Simulation summary

1. Cr₂SrAs₂ [I4/mmm], neutral Cr antisite on the As site (Cr_As), 25-atom cell, from the pure elements: PET-OMat-S (machine-learned potential) (remark: not the ground state) ΔEf 2.77 eV
2. ordered Mg₀.₃₇₅Cd₀.₆₂₅S₀.₇₅Se₀.₂₅ [Cm], neutral S vacancy (V_S) (site 6 of 6), 32-atom cell, from the pure elements: PET-MAD-S 1.6 (machine-learned potential) ΔEf 3.86 eV
3. distrontium divanadate [P-1], neutral Sr self-interstitial (Srᵢ), 44-atom cell, from the pure elements: DFT-HSE06 ΔEf -1.09 eV
4. Zr4NbZn5 [P4/mmm], neutral Zn vacancy (site 1 of 3), 40-atom cell, from the pure elements: r2SCAN+SOC (remark: doubtful: it includes the strain energy of another functional's geometry) ΔEf 1.90 eV
5. SnGeTe2 [C2], neutral Ge vacancy (site 2 of 3), 36-atom cell, from the pure elements: optB86b-vdW (remark: doubtful: it includes the strain energy of another functional's geometry) ΔEf 0.61 eV
6. NbSiSe [P4/nmm], neutral Se vacancy (V_Se), 48-atom cell, from the pure elements: SevenNet-l3i5 (machine-learned potential) (remark: doubtful: it includes the strain energy of another functional's geometry) ΔEf 2.97 eV
7. SrZnB2O5 [C2], neutral B vacancy, 27-atom cell, from the pure elements: TM (remark: doubtful: it includes the strain energy of another functional's geometry) ΔEf 8.13 eV
8. CoFe₆MnB₄ [Cmm2], neutral Fe vacancy (V_Fe) (next to 4 B, 10 Fe and 1 Mn), 36-atom cell, from the pure elements: DFT-HSE06 (remark: doubtful: it includes the strain energy of another functional's geometry) ΔEf 2.02 eV
9. rubidium difluoroiodate [Pca2₁], neutral O vacancy (V_O) (2-fold site), 24-atom cell, from the pure elements: DFT-r2SCAN ΔEf 1.55 eV
10. Au₇Pd [Fm-3m], neutral Pd self-interstitial (Pdᵢ), 32-atom cell, Pd-rich: DFT-r2SCAN (remark: doubtful) ΔEf 3.66 eV
11. indium(III) arsenate [Cmcm], neutral O vacancy (V_O) (3-fold site), 36-atom cell, from the pure elements: DFT-r2SCAN ΔEf 3.25 eV
12. AlCuNb [I4mm], neutral Nb vacancy (V_Nb), 27-atom cell, from the pure elements: DFT-r2SCAN ΔEf 2.56 eV
13. Si₃CGe₂ [Cm], neutral Ge self-interstitial (Geᵢ), 36-atom cell, from the pure elements: DFT-r2SCAN ΔEf 3.21 eV
14. Zr6FeSi2 [P31m], neutral Zr vacancy (14-fold site), 27-atom cell, from the pure elements: optPBE-vdW (remark: doubtful: it includes the strain energy of another functional's geometry) ΔEf 2.54 eV
15. Zr₄O [Pm-3m], neutral O vacancy (V_O), 40-atom cell, O-rich: DFT-HSE06 (remark: doubtful: it includes the strain energy of another functional's geometry) ΔEf 6.29 eV
16. ordered Hf₀.₇₅Zr₀.₂₅P [P3m1], neutral P vacancy (V_P) (site 2 of 4), 32-atom cell, from the pure elements: DFT-r2SCAN ΔEf 4.13 eV
17. Ru₄NbTi₃ [P4/mmm], neutral B interstitial (Bᵢ), 32-atom cell, from the pure elements: DFT-r2SCAN (remark: doubtful) ΔEf 0.61 eV
18. Cs3PS3 [R3m], neutral Cs vacancy, 28-atom cell, from the pure elements: PBEsol+D3 (remark: doubtful: it includes the strain energy of another functional's geometry) ΔEf 2.63 eV
19. ordered In₀.₅Al₁.₅BP₃ [P1], neutral B antisite on the P site (B_P) (site 6 of 6), 24-atom cell, from the pure elements: DFT-HSE06 (remark: doubtful: it includes the strain energy of another functional's geometry) ΔEf 2.60 eV
20. Pt₃RuCa₂Si₄ [P-4m2], neutral Pt vacancy (V_Pt) (4-fold site), 40-atom cell, from the pure elements: AM05 (remark: doubtful: it includes the strain energy of another functional's geometry) ΔEf 3.61 eV
21. Pd₂YSi [P6₃/mmc], neutral Pd self-interstitial (Pdᵢ), 32-atom cell, from the pure elements: DFT-HSE06 (remark: doubtful: it includes the strain energy of another functional's geometry) ΔEf -0.50 eV
22. TiNaKF₆ [P312], neutral K self-interstitial (Kᵢ), 27-atom cell, from the pure elements: DFT-r2SCAN ΔEf -1.35 eV
23. NbNa₃S₂Se₂ [Fmm2], neutral Nb vacancy (V_Nb), 32-atom cell, from the pure elements: DFT-PBEsol ΔEf 4.06 eV
24. Sn₃Mg₄ [Immm], neutral Sn antisite on the Mg site (Sn_Mg) (next to 7 Mg and 5 Sn), 35-atom cell, Mg-rich: MACE-MPA-0 (machine-learned potential) ΔEf 0.44 eV
25. Hg4S2SeTe [Pmm2], neutral Hg-on-Te antisite, 32-atom cell, from the pure elements: DFT-PBEsol ΔEf 0.95 eV
26. CdIn2GeO6 [R3], neutral In-on-Ge antisite, 40-atom cell, from the pure elements: DFT-HSE06 (remark: doubtful: it includes the strain energy of another functional's geometry) ΔEf 3.22 eV
27. InPd₂ [C2/m], neutral Pd vacancy (V_Pd) (next to 5 In and 7 Pd), 36-atom cell, Pd-rich: r2SCAN+D3(BJ) (remark: doubtful: it includes the strain energy of another functional's geometry) ΔEf 1.42 eV
28. Y₄GeBi₂Te [P2/m], neutral Bi antisite on the Ge site (Bi_Ge), 32-atom cell, from the pure elements: DFT-r2SCAN ΔEf -0.40 eV
29. CaPd2GeSi [P4/nmm], neutral Ge-on-Pd antisite (4-fold site), 40-atom cell, from the pure elements: SevenNet-0 (machine-learned potential) ΔEf 0.95 eV
30. BaPt2As2 [I4/mmm], neutral Ba vacancy, 30-atom cell, from the pure elements: DFT-HSE06 (remark: doubtful: it includes the strain energy of another functional's geometry) ΔEf 4.43 eV
31. Pt₅Mg₂Sb [Pbam], neutral Sb vacancy (V_Sb), 32-atom cell, from the pure elements: DFT-r2SCAN ΔEf 1.62 eV
32. Cr₃Nb₂Si [R-3m], neutral Cr antisite on the Nb site (Cr_Nb), 24-atom cell, from the pure elements: DFT (LDA) (remark: doubtful: it includes the strain energy of another functional's geometry) ΔEf 1.66 eV